At the r2SCAN level, Co1 Mn2 Ni1 Si2 in P21/c, #14 (2 + 2 superlattice) shows a density of states within about 0.4 eV of the Fermi level of 0.437 states/eV per atom, a spin polarisation near the Fermi level of -41.61 % and a largest spin moment on one atom of 3.383 μB. At the LDA level, Al5 Cu1 in P4/mmm, #123 shows a density of states within about 0.4 eV of the Fermi level of 0.364 states/eV per atom.